Calculated properties

compound, space group, case, theory, remark, energy of the cheapest swap of two unlike atoms [eV]
Cu3MoAsSe3, "Cmc2_1, orthorhombic", elements: metals, r²SCAN, another defect is cheaper, 2.56
Co3Al3Si, R-3m, -, r²SCAN, -, -0.01
LiMgInTeO6, "R3, rhombohedral", elements: metals, r²SCAN, -, -0.04
cubic Laves phase YCo2, "Fd-3m, cubic", elements: metals, r²SCAN, -, 2.17
CrSnNbO6, "P4_2nm, tetragonal", elements: metals, r²SCAN, -, -0.05
Ga2AlP3, "Cc, monoclinic", elements: metals, r²SCAN, -, -0.01
WSi2, Fddd, elements: metals, r²SCAN, -, 4.21
AuGaO2, "R-3m, rhombohedral", elements: metals, r²SCAN, -, 5.11